DFT results

When RbSb$_{4}$O$_{6}$I (P6/mmm) is calculated with HSE06 with spin-orbit coupling, the HSE06 band gap including spin-orbit coupling is 3.12 eV, the HSE06 spin splitting at the valence band maximum is 0.000 meV, the Rashba parameter at the valence band maximum (HSE06) is 0.00 eV Å, the HSE06 spin-splitting energy ΔE at the CBM is 0.000 meV, the α$_{R}$ (CBM, HSE06) is 0.00 eV Å and the valley splitting at the valence band maximum (HSE06) is 0.000 meV.